[r²SCAN] La₃Pt₂ in R-3: per-atom electron population of the occupied La(5d) states = 2.1, EF-referenced center of mass of the occupied La 5d partial DOS = -2.19 eV, per-atom electron population of the occupied La(4f) states = 0.2, EF-referenced center of mass of the occupied La 4f partial DOS = -2.23 eV, per-atom electron population of the occupied Pt(5d) states = 8.9, EF-referenced center of mass of the occupied Pt 5d partial DOS = -3.55 eV
[r2SCAN+rVV10] Bi₂Nb₃Se₆ in P6₃/mcm: calculated E_gap with SO coupling = 0.00 eV
[r²SCAN] Ba₂Pt₆InAl in R-3m: Vzz(Ba) = -6.37 ×10²¹ V/m², EFG asymmetry parameter η at the Ba site = 0.00, Ba quadrupolar coupling magnitude = 36.3 MHz, frequency of the uppermost Ba NQR line = 18.2 MHz, Vzz(In) = -22.9 ×10²¹ V/m², EFG asymmetry parameter η at the In site = 0.00
[r²SCAN] Mg₂Pd₄AuTe in R-3m (remark: elastically unstable): stiffness coefficient c11 = 171 GPa, stiffness coefficient c12 = 108 GPa, stiffness coefficient c13 = 87.8 GPa, stiffness coefficient c33 = 184 GPa, stiffness coefficient c44 = 13.0 GPa, stiffness coefficient c14 = -23.9 GPa
[r²SCAN] Ni₃Pd₂In₈ in Cmmm: per-atom electron population of the occupied Ni(3d) states = 9.0, EF-referenced center of mass of the occupied Ni 3d partial DOS = -1.78 eV, per-atom electron population of the occupied Pd(4d) states = 9.3, EF-referenced center of mass of the occupied Pd 4d partial DOS = -3.60 eV, per-atom electron population of the occupied In(5s) states = 1.1, EF-referenced center of mass of the occupied In 5s partial DOS = -6.10 eV
[r²SCAN] Ag₂BiPuSe₄ in P2/m: per-atom electron population of the occupied Pu(5f) states = 5.4, centre of gravity of the occupied Pu 5f states with respect to the top of the valence band = -0.85 eV, per-atom electron population of the occupied Se(4p) states = 4.6, centre of gravity of the occupied Se 4p states with respect to the top of the valence band = -3.03 eV
[r²SCAN] La₂RhPtSi₄ in Amm2: DOS at EF with SOC = 0.47 per eV per atom, cohesive energy Ec including the spin-orbit interaction = 5.56 eV per atom
[r²SCAN] K₂CeO₃ in C2/m: average partial charge on potassium by Bader partitioning = 0.81 e, average partial charge on cerium by Bader partitioning = 2.27 e, average partial charge on oxygen by Bader partitioning = -1.30 e